Simulation summary

BLYP gives a B atom occupying a C lattice site (B(C)) (next to 5 Al) in Hf₂Al₄C₅ [C2/m, No. 12] (site fraction 1/15) a density of states N(E) averaged over approximately E_F ± 0.4 eV of 0.201 states/eV per atom. r2SCAN predicts that Ta2WMoP4 [Cm] has a density of states N(E) averaged over approximately E_F ± 0.4 eV of 0.396 states/eV per atom. PBEsol gives a Cd atom occupying a Cu lattice site (Cd(Cu)) in half-Heusler CuMgSb (site fraction 1/8) a density of states N(E) averaged over approximately E_F ± 0.4 eV of 0.165 states/eV per atom. r2SCAN predicts that ordered Sn₀.₃₇₅Si₀.₆₂₅ [P1, No. 1] has a density of states N(E) averaged over approximately E_F ± 0.4 eV of 0.128 states/eV per atom. rev-vdW-DF2 gives TaWS3Te [P3m1] a density of states N(E) averaged over approximately E_F ± 0.4 eV of 0.445 states/eV per atom. PBEsol predicts that a neutral O monovacancy (V(O)) (6-fold site) in NbRuSr₂O₆ [I4/m, No. 87] (supercell of 30 atoms) has a density of states N(E) averaged over approximately E_F ± 0.4 eV of 0.317 states/eV per atom, a spin polarisation near the Fermi level of -57.10 %, a net spin magnetic moment per cell of 2.986 Bohr magnetons and a largest local spin magnetic moment μ_spin of 0.800 Bohr magnetons. PW91 predicts that Pb₄TaSc [F222, No. 22] has a density of states N(E) averaged over approximately E_F ± 0.4 eV of 0.600 states/eV per atom. PBE predicts that Zn substituting for Be (13-fold site) in CdBe4Au3 [R3] (12.5% Zn) has a density of states N(E) averaged over approximately E_F ± 0.4 eV of 0.217 states/eV per atom. PBEsol gives a (100)-oriented NiPdGe₂ surface [Pmn2₁, No. 31] (5.3 Å thick layer) a density of states N(E) averaged over approximately E_F ± 0.4 eV of 0.476 states/eV per atom. PBEsol predicts that an Al atom occupying a Pb lattice site (Al(Pb)) in ordered PbGe₀.₅Si₂.₅ [Cmm2, No. 35] (with 25% aluminum) has a density of states N(E) averaged over approximately E_F ± 0.4 eV of 0.199 states/eV per atom. PBE gives V₂ErGdO₈ [I4̄m2, No. 119] a density of states N(E) averaged over approximately E_F ± 0.4 eV of 0.376 states/eV per atom, a spin polarisation near the Fermi level of -99.92 %, a largest local spin magnetic moment μ_spin of 6.822 Bohr magnetons and a mixing energy relative to ErVO₄ and GdVO₄ in the I41/amd structure of 2.255 meV atom⁻¹. optB88-vdW predicts that a neutral Pd-on-Se antisite in orthorhombic PdSe2 [Pbca] (24-atom cell) (remark: doubtful: the average over energy may be far from the value at the Fermi level itself, and can even change the other way) has a density of states N(E) averaged over approximately E_F ± 0.4 eV of 0.617 states/eV per atom.